First-principles data

PBE predicts that YHfZr2 [P3m1] has a density of states within about 0.4 eV of the Fermi level of 1.135 states/eV per atom.
RPBE predicts that manganese substituting for cobalt (6-fold site) in thiospinel Co₃S₄ (with 16.7% manganese) (remark: doubtful) has a density of states within about 0.4 eV of the Fermi level of 0.654 states/eV per atom, a spin polarisation near the Fermi level of 2.94 %, a net spin moment of the cell of 2.013 μB and a largest spin moment on one atom of 2.838 μB.
PBE gives MoNiCuAl [Pmmm] a density of states within about 0.4 eV of the Fermi level of 0.960 states/eV per atom.
revTPSS gives a neutral Si interstitial in Si3GeSn2 [P3m1] (24-atom cell) a density of states within about 0.4 eV of the Fermi level of 0.187 states/eV per atom.